formula	symmetry	case	functional	remark	result
K2ZnGeCl6	#146	-1.5% biaxial strain in the (10-10) plane	B3LYP	-	calculated min. direct gap 5.241 eV; E_strained − E_unstrained 0.598 meV atom⁻¹; average in-plane stress (tensile positive) -0.172 GPa
CdHgZn3S5	#44	-	r2SCAN	without LO-TO splitting	highest phonon wavenumber at q = 0 (without LO–TO splitting) 319 cm⁻¹
W4V2CN	#164	-	MACE-MPA-0 (machine-learned potential)	-	volume 13.3 Å³ per atom
Lu2S2BrI	#25	-	optB88-vdW	-	calculated electronic band gap 2.34 eV
In3AlSbAs3	Cm	-	HSE06	-	compression modulus 57 GPa
CdSiTeO6	P312	-	SevenNet-l3i5 (machine-learned potential)	-	enthalpy of formation -1.59 eV/atom
Ta3P5	#63	-1.5% biaxial strain in the (010) plane	PET-MAD-S 1.6 (machine-learned potential)	-	lowest q = 0 optical phonon frequency ν_opt (minus sign if imaginary) 33.62 cm⁻¹
RbScO2	#194	+2% uniaxial strain along [1-100]	MS0	-	calculated electronic band gap 4.11 eV